1. polar orthorhombic ZrO2 (space group 29) with cation-site Sc at 6.25% and compensating O vacancies on 1.56% of the O sublattice, coherently strained (001) film, +3% biaxial, disorder represented by one Zr30Sc2O63 quasirandom cell, single ferroelectric domain, 1-axis long, 3-axis parallel to the fluorite-referenced polarization: r2SCAN+rVV10 (remark: not checked against measurements) piezoelectric stress coefficient e33 -2.36 C/m², piezoelectric stress coefficient e31 -3.58 C/m², piezoelectric stress coefficient e32 -2.30 C/m², piezoelectric stress coefficient e15 -0.67 C/m², piezoelectric stress coefficient e24 0.41 C/m²
2. amorphous HfO2 with 6.7×10¹⁴ F atoms/cm², reaction Hf(CH3)* + F* + Al(CH3)3(g) → Hf(CH3)2* + AlF(CH3)2(g) at a top Hf atom (originally bonded to 5 F and 1 O), surface unit cell of 1.19 nm²: r2SCAN+rVV10 (remark: not checked against measurements; a state may be metastable; one patch of a glass that a learned potential made; the surface is metastable, as it has a lower form) reaction energy of ligand uptake 0.59 eV
3. the aqueous equilibrium [AsO2(OH)2]⁻ + C2H5NO2 + H2O ⇌ [As(C2H4NO2)(OH)5]⁻, ligand, in any protonation state: glycinate: ωB97M-V/SMD//B3LYP-D4 with 12 explicit outer waters plus a DLPNO-CCSD(T) correction found without them (remark: not checked against measurements, and ωB97M-V/SMD's mean absolute error on binding constants is 1.8 log units) logarithmic equilibrium constant log K at 25 °C -15.1
4. reaction 31 Ni(tmeda)Cl2(g) + 12 SiCl4(g) + 55 H2(g) → Ni31Si12(s) + 31 tmeda(g) + 110 HCl(g), tmeda: tetramethylethylenediamine: optB88-vdW//rev-vdW-DF2 (remark: this method missed its lab check, putting depositions too far uphill) reaction energy (electronic) 44.60 eV, Gibbs free energy of reaction at 200 °C and 1 bar partial pressure of each gas 3.97 eV, Gibbs free energy of reaction at 300 °C and 1 bar partial pressure of each gas -3.87 eV, Gibbs free energy of reaction at 400 °C and 1 bar partial pressure of each gas -11.64 eV
5. reaction LaCl3(PH3)(g) + e⁻ → LaCl3⁻(g) + PH3(g): ωB97M-V//ωB97X-D3(BJ) (remark: not checked against measurements) thermochemical threshold E_th(0 K) -0.72 eV
6. NiAl (Pm-3m), Fe_Ni: r2SCAN meta-GGA (remark: it's magnetic in only some functionals) Ω_rel (supercell size: 216 sites) 0.7 Å³, shortest defect–Al distance 2.47 Å, Q_Bader(Fe), defect atom -2.15 e, local magnetic moment of the Fe defect atom, positive when parallel to the cell's total moment 1.45 μ_B
7. amorphous indium gallium zinc oxide with an atomic ratio of In:Ga:Zn = 4:1:1, O atom (neighbours Zn at 1.92 Å (which has 4 O), In at 2.16 Å (6 O), In at 2.17 Å (6 O), In at 2.24 Å (5 O)), melt-quench model no. 4, without defects: r2SCAN ΔSCF (remark: not checked against measurements; a learned potential made the glass) XPS chemical shift ΔE_b of the O 1s level relative to its mean in the defect-free film 0.06 eV
8. amorphous Al2O3 surface with an OH density of 7.2 nm⁻², reaction O-H* + MoF6 → O-MoF5* + HF at a full inhibitor layer of ethanol (bound by EtOH + OH* → C2H5O* + H2O; 5.4 per nm²), 1.11 nm² surface unit cell: optB88-vdW//r2SCAN+rVV10 (remark: not checked against measurements; one patch of a glass that a learned potential made; the slab has a lower form) reaction energy to the fully separated products, referenced to the separated reactants -0.46 eV
9. reaction Ru(dmbd)(CO)3* → Ru(CH3C(CH)C(CH2)CH3)(CO)3* + H* on Ru(0001) precovered with 3.8 NH per nm², 1.59 nm² cell, dmbd: 2,3-dimethylbutadiene: RPBE//rev-vdW-DF2 (remark: DFT didn't follow the whole path) activation energy from the adsorbed reactant 0.79 eV, E_TS relative to the gas-phase reactant 0.71 eV, difference in gas-referenced transition-state energy between the covered and clean surfaces (covered − clean) 1.06 eV
10. cubic BAs (F-43m), Mo_i: HSE06 hybrid DFT (remark: a lower state may be missing; this method missed its lab check on levels) FWHM at room temperature of the luminescence from electron capture by a centre of charge +1 0.18 eV
11. amorphous ternary oxide containing gallium and zinc in a mole ratio of 1 to 2, O atom (bonded to 3 Zn at 1.81 to 1.89 Å), melt-quench model no. 1, without defects: LAK on r2SCAN geometries (remark: such values missed their lab check; a learned potential made the glass) ¹⁷O quadrupole coupling constant (C_Q) 2.55 MHz
12. PtCl2(CO)2/SiH4 thermal ALD process for PtSi on Si-terminated PtSi(011) (b < a < c), doses: 10 Pa for 2 s then 100 Pa for 10 s, with 5 s purges: a mean-field microkinetic model on optB88-vdW//rev-vdW-DF2 (worse than guessing on published processes) (remark: this model missed its lab check; growth from the precursor alone may be false; the model has no sink for the precursor's carbon, so any that stays limits growth; some by-products' volatility is assumed; saturation is unsure, as dense layers rebuild the surface; self-limited growth; the amount may depend on the film's assumed reach) net Pt growth per cycle at 300 °C 9.9 atoms/nm², net Si growth per cycle at 300 °C 9.9 atoms/nm², net Pt growth per cycle at 400 °C 17 atoms/nm², net Si growth per cycle at 400 °C 17 atoms/nm²
13. Cl substituting for Ru at the coincidence interface of RuAl(110) with N-terminated TiN(111), one solute atom per 1.64 nm², matched at 13:21 surface cells, rotated by 11.3°, TiN strained by 1.7% and -1.2%: r2SCAN meta-GGA (remark: this method missed its lab check; an idealized interface, with no sites tried inside the TiN; the host has moments that may be an artifact) Rice-Wang strengthening energy per solute atom (positive = strengthening, negative = embrittling), solute remaining on the TiN surface -1.97 eV, change in interfacial work of separation ΔW_sep per area, solute on the TiN side after fracture -0.19 J/m²
14. clean molybdenum (110) surface, ordered monolayer of the thiol C10H5F17S (R-SH → RS* + ½ H2, R = 1H,1H,2H,2H-perfluorodecyl), packing density 2.86 molecules/nm², 1 per supercell: rev-vdW-DF2 (remark: this kind of calculation missed its lab check) monolayer thickness d between the uppermost atoms of the uncoated substrate and of the molecules, neglecting H 12.1 Å
15. interstitial Al in amorphous WO3, q = +3 e, averaged over the simulation cells: r2SCAN+rVV10 on r2SCAN geometries (remark: not checked against measurements; a learned potential made the glass; a lower path may be missing) barrier for 10 Å migration out of its deepest site 2.72 eV
16. β-ZrF4 (100) surface, reaction Zr* + 4 F* + 2 THF(g) → Zr vacancy + ZrF4(THF)2(g) at a top Zr atom (originally bonded to 6 F), surface unit cell of 1.54 nm²: r2SCAN+rVV10 (remark: not checked against measurements) net reaction energy per atom removed 1.48 eV
17. Ni2Si (Pnma), Ni_i: LAK + defect scattering theory (remark: not checked against measurements; a host atom left its site as it relaxed; may depend on the cell's size; another form has nearly the same energy) direction-averaged residual resistivity per atomic percent in the dilute limit 35.3 μΩ cm per at.%
18. α-cristobalite SiO2(101) surface with a single-silanol density of 4.9 nm⁻², reaction O-Sn(NMe2)3* + OH → O-Sn(NMe2)2(NMeCH2)* + H2O (hydrogen abstraction by a radical; following O-H* + Sn(NMe2)4 → O-Sn(NMe2)3* + HNMe2; the grafted Sn is bonded to one O of the surface), surface cell area 1.63 nm²: r2SCAN+rVV10 transition-state interatomic distance of the O–H bond made in the reaction 1.30 Å, transition-state interatomic distance of the C–H bond broken in the reaction 1.33 Å, lower bound on the imaginary frequency of the transition state 1016 1/cm
19. beta-Si3N4 (P63/m), C on N's site, 2c (on the threefold axis) N site, charge -1, no free-carrier scattering, 1e20 defects/cm³, averaged over directions: PBEsol (partly with r2SCAN force constants) + T-matrix and Boltzmann transport (remark: the same calculation in r2SCAN missed its lab check on dopants that give free carriers; the defect's scattering is probably a little low; the change in the bonds probably reaches beyond the atoms calculated; this method makes the pure crystal's conductivity far too high; a defect's relative effect may be much too large) relative lowering of the 300 K lattice thermal conductivity 13 %
20. gas-phase dissociative ionization e⁻ + GeH2Ph → GeHPh + H⁺ + 2 e⁻: B2GP-PLYP-D3(BJ)//ωB97X-D3(BJ) (remark: not checked against measurements) thermochemical threshold E_th(0 K) 15.78 eV
21. gaseous AlMe2(Me-amd), name: (N,N'-dimethylacetamidinato)dimethylaluminium: binary-encounter-Bethe (BEB) theory on Hartree-Fock orbitals with an ωB97M-V threshold (remark: not checked against measurements) total electron-impact ionization cross section at 10 eV 0.392 Å², total electron-impact ionization cross section at 12 eV 1.17 Å², total electron-impact ionization cross section at 15 eV 3.09 Å², total electron-impact ionization cross section at 20 eV 7.97 Å², total electron-impact ionization cross section at 30 eV 15.3 Å², total electron-impact ionization cross section at 50 eV 21.4 Å²
22. the reaction CH2OH* → HCHO* + H* on Si-terminated hexagonal MoSi2(10-11): harmonic transition-state theory on rev-vdW-DF2 (remark: this method missed its lab check on barriers) log₁₀(k_−1/s⁻¹), reverse step, per site with θ = 1 for each reacting adsorbate, T = 300 °C 0.3
23. hydrogen interstitial defect in a-In-Ga-O, In/Ga = 1/5, structure 8, 180 atoms per cell: HSE06 hybrid DFT (remark: a learned potential made the glass; the activation energy is too high, to judge by measurements) percolation barrier for migration, referenced to the deepest site, charge +1 1.34 eV
24. In-doped monoclinic Hf0.5Zr0.5O2 (P21/c) with In on 12.5% of cation sites and charge-compensating vacancies on 3.12% of O sites, zero external stress, random alloy modelled by one Hf14Zr14In4O62 SQS: GGA-PBEsol ε_r^S (static, mean) 18.6, minimum principal static dielectric constant (clamped, constant strain) 16.0, intermediate principal low-frequency dielectric constant at constant strain, ionic plus electronic 18.9, highest principal static relative permittivity at constant strain 21.0